Calculated properties

Bi2 Mn1 S4 in I41/amd by GGA-PBEsol => max. atomic spin moment m_s 3.958 μ_B
Pd4 Sn7 Sr3 in P-1 by GGA-PBEsol => electronic density of states near the Fermi level (within about 0.4 eV) 0.447 states/eV per atom
As1 Ga4 P2 Sb1 in Pm by GGA-PBEsol => v_L (polycrystal) 5.054 km/s, polycrystalline shear wave velocity 2.919 km/s, Debye temperature (elastic) 341.0 K
BiO2 in C2/c, (001) surface, 11.9 Å film by vdW-DF2 (remark: doubtful: it includes the strain energy of another functional's geometry) => γ_surf 1.0 J m⁻²
antiperovskite Sm3AlC, Si dopant on an Al site (Si_Al), 1 in 8 by GGA-PBEsol => cell parameter a 4.928 Å, mean distance between the dopant and its 12 nearest neighbours 3.434 Å, relative change in mean atomic volume -0.684 %
MgTlF3 in Pm-3m, neutral Cu interstitial, 40-atom cell by r2SCAN meta-GGA => maximum atomic displacement in the host lattice 0.455 Å
Al3 Pt2 Sr2 (001) surface in C2/m, 12.9 Å film by GGA-PBEsol (remark: doubtful) => electronic density of states near the Fermi level (within about 0.2 eV) 0.419 states/eV per atom
MgHgZnCdS4 in Cm by GGA-PBEsol => volume 23 Å3/atom
As2 Ni2 U1 (100) surface in P4/nmm, 8.3 Å film by BEEF-vdW (remark: doubtful: it includes the strain energy of another functional's geometry) => γ_surf 0.9 J m⁻²
KAlS2 in C2/c by r2SCAN meta-GGA => cell parameter a 7.772 Å, lattice parameter b 10.85 Å, cell parameter along the c axis 5.787 Å
Al1 As1 In3 P3 in Cm by TASK => theoretical maximum gap around the Fermi energy 2.072 eV, theoretical energy of the lowest unoccupied state relative to the highest occupied state 2.072 eV
Ag1 W6 (10-10) surface in R-3, 3.4 Å film by PET-OMat-S (machine-learned potential) => γ_surf 2.4 J m⁻²